First-principles data

## Cr5P4 (I4/m), Mo substituting for Cr (12-fold site), 1 in 15
r2SCAN results
density of states N(E) averaged over approximately EF ± 0.4 eV: 0.516 states/eV per atom

## trigonal ordered PtSe1.6Te0.4 (P3m1, no. 156), Se-site I (ISe) (site 2 of 8), 1 out of 32
r2SCAN results
density of states N(E) averaged over approximately EF ± 0.4 eV: 0.325 states/eV per atom

## orthorhombic Ni2Pt2Ag5 (Immm, no. 71)
r2SCAN results
density of states N(E) averaged over approximately EF ± 0.4 eV: 0.523 states/eV per atom
near-EF spin polarization: -42.95 %
maximum local spin moment: 0.836 Bohr magnetons
excess enthalpy over a mechanical mixture of I4/mmm Ni4Ag5 and I4/mmm Pt4Ag5: -41.81 meV/atom

## rhombohedral Ca2MgAl3 (R-3m, no. 166), Al-site Sn (SnAl), 1 out of 24
TM results
density of states N(E) averaged over approximately EF ± 0.4 eV: 0.550 states/eV per atom

## tetragonal ordered Y2Ge0.5Sn0.5Se (I-4m2, no. 119), neutral Ge vacancy (VGe), 32 atoms per supercell
r2SCAN results
density of states N(E) averaged over approximately EF ± 0.4 eV: 0.259 states/eV per atom

## Ba2SrSn2Sb4 (C2/m), Si substituting for Sb (7-fold site), 1 in 16
HSE06 results
density of states N(E) averaged over approximately EF ± 0.4 eV: 0.187 states/eV per atom

## SrCu (Pnma), neutral Sr interstitial, 32-atom cell
OFR2 results
density of states N(E) averaged over approximately EF ± 0.4 eV: 0.598 states/eV per atom

## hexagonal Ti5Ge3 (P63/mcm, no. 193)
PBEsol results
density of states N(E) averaged over approximately EF ± 0.4 eV: 0.738 states/eV per atom

## rhombohedral MgIn2VO6 (R3, no. 146), neutral Mg-on-In antisite (Mg_In) (site 2 of 2), 40 atoms per supercell
HSE06 results
density of states N(E) averaged over approximately EF ± 0.4 eV: 0.000 states/eV per atom
net magnetic moment of the simulation cell (spin only): 3 Bohr magnetons
maximum local spin moment: 0.825 Bohr magnetons

## tetragonal YNb2Ru3 (P4/mmm, no. 123)
PBEsol results
density of states N(E) averaged over approximately EF ± 0.4 eV: 0.852 states/eV per atom

## TiCo2Al5 (I4/mmm)
HSE06 results
density of states N(E) averaged over approximately EF ± 0.4 eV: 0.260 states/eV per atom

## TaV2Fe3 (P4/mmm), neutral Ta vacancy, 24-atom cell
PBEsol results
remark: doubtful
density of states N(E) averaged over approximately EF ± 0.4 eV: 1.177 states/eV per atom

## triclinic Hf3Sb (P1, no. 1), Sb-site Sn (SnSb), 1 out of 8
HSE06 results
density of states N(E) averaged over approximately EF ± 0.4 eV: 0.474 states/eV per atom

## triclinic Sn3AsTe2 (P-1, no. 2)
r2SCAN results
density of states N(E) averaged over approximately EF ± 0.4 eV: 0.403 states/eV per atom

## orthorhombic Mg4La2PdAu (Amm2, no. 38), Au-site Pt (PtAu), 1 out of 4
r2SCAN results
density of states N(E) averaged over approximately EF ± 0.4 eV: 0.561 states/eV per atom

## tetragonal Mg2Pd9In (P4/mmm, no. 123), neutral Mg-on-Pd antisite (MgPd) (site 3 of 4), 24 atoms per supercell
PBEsol results
density of states N(E) averaged over approximately EF ± 0.4 eV: 0.730 states/eV per atom

## trigonal Zr3Ta2AlC2 (P3m1, no. 156)
r2SCAN results
density of states N(E) averaged over approximately EF ± 0.4 eV: 0.594 states/eV per atom

## MoVPtWSe8 (P2)
r2SCAN+rVV10 results
density of states N(E) averaged over approximately EF ± 0.4 eV: 0.415 states/eV per atom

## orthorhombic Sr2MgAu4Ge3 (C222, no. 21), Ge-site In (InGe) (4-fold site), 1 out of 9
HSE06 results
density of states N(E) averaged over approximately EF ± 0.4 eV: 0.370 states/eV per atom

## monoclinic ordered Zr0.5Ti0.5Te2 (P2/m, no. 10), Ti-site Na (NaTi), 1 out of 4
rVV10 results
density of states N(E) averaged over approximately EF ± 0.4 eV: 0.458 states/eV per atom

## monoclinic Y2CrCo2Al (C2/m, no. 12)
TASK results
density of states N(E) averaged over approximately EF ± 0.4 eV: 0.808 states/eV per atom
near-EF spin polarization: -25.29 %
maximum local spin moment: 3.485 Bohr magnetons

## orthorhombic La7Ir2Te2 (Imm2, no. 44), neutral La vacancy (VLa) (site 1 of 4), 33 atoms per supercell
HSE06 results
density of states N(E) averaged over approximately EF ± 0.4 eV: 0.772 states/eV per atom

## tetragonal Hf4CN (I41md, no. 109)
MVS results
density of states N(E) averaged over approximately EF ± 0.4 eV: 0.384 states/eV per atom

## monoclinic ordered GaAs0.125P0.375Sb0.5 (C2/m, no. 12)
r2SCAN results
density of states N(E) averaged over approximately EF ± 0.4 eV: 0.387 states/eV per atom
excess enthalpy over a mechanical mixture of C2/m Ga2PSb and C2/m Ga2AsSb: 3.357 meV/atom